First-principles data

r2SCAN predicts that an O atom (bonded to 2 In and 1 Ga; 2.82 Å from the defect) at an O vacancy (charge 0; the missing O was bonded to 2 Ga and 2 Zn; nearest metals Ga at 1.5 Å, Ga at 1.6 Å, Zn at 2.5 Å, Zn at 3.3 Å and Zn at 3.6 Å) in low-density a-InGaZnO4 model with ρ = 5.24 g·cm⁻³ (remark: such values missed their lab check; a learned potential made the glass) has a quadrupole coupling C_Q of ¹⁷O of 4.63 MHz and a field-gradient asymmetry η of 0.54.